Computed values

compound, case, method, remark, result
thermal ALD cycle RhCp(CO)2/purge/O2/purge for Rh growth on Rh(100), "doses: 10 Pa for 2 s then 100 Pa for 10 s, with 5 s purges", a mean-field microkinetic model on r2SCAN+rVV10//rev-vdW-DF2 (worse than guessing on published processes), "this model missed its lab check; the precursor already loosens a ligand as it lands; the model has no sink for the precursor's carbon, so any that stays limits growth; saturation is unsure, as dense layers rebuild the surface; self-limited growth", net Rh gain per ALD cycle at a substrate temperature of 200 °C 4.8 atoms/nm²; net Rh gain per ALD cycle at a substrate temperature of 300 °C 3.7 atoms/nm²; net Rh gain per ALD cycle at a substrate temperature of 400 °C 3.5 atoms/nm²
"AB-type thermal ALD process (A = RhH(PF3)4, B = SiH4) for RhSi on Si-terminated RhSi(011) in the MnP structure (lattice constants b < a < c)", "doses: 10 Pa for 2 s then 100 Pa for 10 s, with 5 s purges", a mean-field microkinetic model on optB88-vdW//rev-vdW-DF2 (worse than guessing on published processes), "this model missed its lab check; growth from the precursor alone may be false; no growth of RhSi, with solid SiP favoured; that may be false, as this functional puts deposition too far uphill; not yet steady", net Rh gain per ALD cycle at a substrate temperature of 300 °C 0.038 atoms/nm²; net Si gain per ALD cycle at a substrate temperature of 300 °C 0.051 atoms/nm²; net Rh gain per ALD cycle at a substrate temperature of 400 °C 0.047 atoms/nm²; net Si gain per ALD cycle at a substrate temperature of 400 °C 0.062 atoms/nm²